First-principles data

[r²SCAN+rVV10] adsorbate-free (-111) face of monoclinic-phase HfO2, gain peak (mostly the symmetric C-H stretch of CH3 bonded to Si; the lower in wavenumber of 2 such) in the infrared difference spectrum (after less before, reacting groups only, field normal to the surface, 20 cm-1 line width) of the step SiMe3Cl → SiMe3* + Cl*, 1.3 nm² cell (remark: not checked against measurements; the product may have lower forms): IR intensity increase ΔI per cell, as one line of the same peak height = 2.4 km/mol